Task: estimate the the study of adsorption in HSE06 (starting from r²SCAN's structures) result for the (001) face of Ruddlesden-Popper Sr2ZrO4 in I4/mmm, no. 139.
Answer: HSE06 adsorption energy of F 0.69 eV